Simulation summary

Within DFT-r2SCAN, Th3IrGa2Al3 [#189] is found to have a heat of formation of -0.75 eV/atom.
CaYAu2 [Fm-3m] was studied in DFT-r2SCAN, where its volumetric mass density equals 9.45 g cm⁻³, its decomposition energy (negative if stable) equals 42 meV/atom, its cohesion energy equals 4.13 eV/atom and its DOS at the Fermi level equals 0.65 per eV per atom.
Within DFT-PBEsol, CaCu2Zn3 [#191] is found to have a magnetic moment of 0.00 μB per atom.
FeGeS [#14] was studied in DFT-r2SCAN, where its clamped-ion dielectric permittivity ε(∞) equals 21.14, its wavenumber of the softest optical phonon equals 120 cm⁻¹, its highest zone-centre vibrational frequency including the LO shift equals 427 cm⁻¹, its largest principal refractive index equals 4.82 and its ⟨Z*⟩(Fe) equals -5.26 e.
Within DFT-PBE, LiReIr4Zn2 [#187] is found to have a volumetric mass density of 15.92 g cm⁻³, a decomposition energy (negative if stable) of 58 meV/atom, a cohesion energy of 5.31 eV/atom and a DOS at the Fermi level of 0.76 per eV per atom.
Y2PtTe2 [#166] was studied in DFT-HSE06, where its theoretical VBM–CBM gap equals 0.00 eV.
Within r2SCAN+rVV10 with independent particles and HSE06's gap, at 589 nm, SiClF2 [#14] is found to have a birefringence at 589 nm (if below the direct band gap) of 0.182 and a refractive index at 589 nm (for photon energies below the direct gap) of 1.69.
As measured, SnS (orthorhombic, Pnma) has a band gap of 1.08 eV (single crystal, 300 K, indirect, optical absorption). Within optB86b-vdW, rock-salt SnS [#225] is found to have a theoretical VBM–CBM gap of 0.00 eV.
Within DFT-r2SCAN, LiNpO4 [R-3m] (remark: without LO-TO splitting) is found to have a highest optical phonon frequency at Γ of 739 cm⁻¹.
Within r2SCAN+rVV10, BaHfSe3 [#62] (remark: without LO-TO splitting) is found to have a highest optical phonon frequency at Γ of 256 cm⁻¹.
YAu2Al [#194] was studied in DFT-PBE, where its magnetic moment equals 0.00 μB per atom.
K3Na2F5 [#139] was studied in DFT-HSE06, where its theoretical minimum direct band gap equals 7.89 eV.